Formula & Symmetry & Theory & Calculated offset of the absorption onset above the band gap [eV] & Lowest photon energy with direct absorption coefficient α_dir ≥ 10 μm⁻¹ [eV] & Linear absorption coefficient (direct transitions, 589 nm) [per μm] & η_max of an ideal 0.5 μm thick solar cell (direct transitions only) [%] \\
\hline
zinc protactinium plutonium oxide Zn2PaPuO8 & Cmmm & r2SCAN shifted to the HSE06 gap & 0.21 & 2.99 & 0.00 & 14.2 \\